First-principles data

Q: What does DD-PBE0 on HSE06 geometries give for the H-vacancy pair (H_i–V_Si) in 4H-SiC (4H polytype, charge -2, spin 1/2, on the quasi-cubic site of Si, about C1 symmetry, nucleus: H with 1 C at 1.10 Å, part of the defect, 2.56 Å from the atom with the most spin)?
A: The isotropic component of the ¹H hyperfine tensor is 1.75 MHz, the ¹H anisotropic hyperfine constant b (A∥ = a + 2b) is 3.93 MHz and the spin density integrated over the atom's Voronoi cell is 0.019 electrons.

Task: estimate the DD-PBE0 on HSE06 geometries result for Ga on Si's site next to interstitial H in α-quartz SiO2 (space group P3221) (charge -1, spin 1/2, about C1 symmetry, nucleus: H with 1 O at 0.98 Å, part of the defect, 2.51 Å from the atom with the most spin) (remark: this charge is never the stable one).
Answer: isotropic component of the ¹H hyperfine tensor -0.06 MHz, ¹H anisotropic hyperfine constant b (A∥ = a + 2b) 1.84 MHz and spin density integrated over the atom's Voronoi cell 0.002 electrons

Task: estimate the PBEsol on HSE06 geometries result for the H-vacancy pair (H_i–V_Si) in zinc-blende Si0.5Ge0.5 (an ordered alloy, charge -2, spin 1/2, about Cs symmetry, nucleus: H with 1 Ge at 1.54 Å, part of the defect, 2.69 Å from the atom with the most spin).
Answer: isotropic component of the ¹H hyperfine tensor -0.78 MHz, ¹H anisotropic hyperfine constant b (A∥ = a + 2b) -1.23 MHz and spin density integrated over the atom's Voronoi cell 0.022 electrons

Q: What does r²SCAN on HSE06 geometries give for the H-Al pair (H_i–Al_Si) in sinoite (Si2N2O) (charge -1, spin 1/2, about C1 symmetry, nucleus: H with 2 O at 2.39 to 2.46 Å and 2 N at 2.46 to 2.55 Å, part of the defect and with the most spin) (remark: this charge is never the stable one)?
A: The isotropic component of the ¹H hyperfine tensor is 1399 MHz, the ¹H anisotropic hyperfine constant b (A∥ = a + 2b) is -0.88 MHz and the spin density integrated over the atom's Voronoi cell is 0.827 electrons.